DFT results

* rhombohedral Cr3CoNa3S8 (R-3m, no. 166): DFT-r2SCAN magnetic moment 0.5 μB/atom
* monoclinic V16Ag7O40 (Cm, no. 8): r2SCAN+U magnetic moment 0.1 μB/atom
* tetragonal InCuTiMg (P4mm, no. 99): DFT-r2SCAN magnetic moment 0.2 μB/atom
* Na2MnOsO6 (I4/m): r2SCAN+U magnetic moment 0.3 μB/atom
* orthorhombic AlCuCsF6 (Pnma, no. 62): DFT-r2SCAN magnetic moment 0.0 μB/atom
* orthorhombic Al3Fe3Cr2 (Immm, no. 71): DFT-r2SCAN magnetic moment 0.0 μB/atom
* orthorhombic FeVZr (Imma, no. 74): DFT-r2SCAN magnetic moment 0.2 μB/atom
* tetragonal MnTl3Br5 (I4/mcm, no. 140): r2SCAN+U+rVV10 magnetic moment 0.0 μB/atom